ScRh<sub>2</sub>Si<sub>2</sub> in I4/mmm, (100) surface, film 7.9 angstroms in thickness by LDA => WF 4.47 eV